DFT results

GFN1-xTB (tight binding) predicts that In₂PAs (Cm, #8) (+1.6% biaxial strain in the (001) plane, other dimensions held) has an energy difference ΔE with respect to the unstrained lattice of 5.783 meV/atom and a ⟨σ∥⟩ (tension positive) of 2.046 GPa.
PBE+D3(BJ) predicts that SnTiN2Cl2 (Pmm2) (remark: doubtful) has an electron effective mass m* of 0.79 m_0.
GGA-PBE gives monoclinic Cr3Se4 (C2/m) (-0.8% uniaxial strain along [010]) a magnetization M of 1.4 μB/atom.
GGA-PBE predicts that InGa2BAs4 (P3m1) has a volume of 23 Å³/atom.
GGA-PBE predicts that an ultrathin sheet of SnTaSe₄ has an average nearest-neighbor distance ⟨dNN⟩ of 2.634 angstrom, a vertical height h between the lowest and highest atoms of 3.132 angstrom, a lattice parameter along the a axis of 3.680 angstrom, a lattice parameter b of 6.817 angstrom and an average distance from the Ta site to its 6 nearest neighbors of 2.616 angstrom.
MACE-MPA-0 (machine-learned potential) gives FeCoB (Ima2, #46) (+1.6% biaxial strain in the (001) plane, other dimensions held) an energy difference ΔE with respect to the unstrained lattice of 7.782 meV/atom and a ⟨σ∥⟩ (tension positive) of 8.586 GPa.
GGA-PBEsol predicts that TiZrMo₂N₄ (Pmm2, #25) has an E_f of -1.1 eV atom⁻¹.
HSE06@PBE gives indium orthoarsenate (InAsO₄) (P3₁21, #152) (+0.8% biaxial strain in the (0001) plane) a theoretical Eg^dir of 4.296 eV.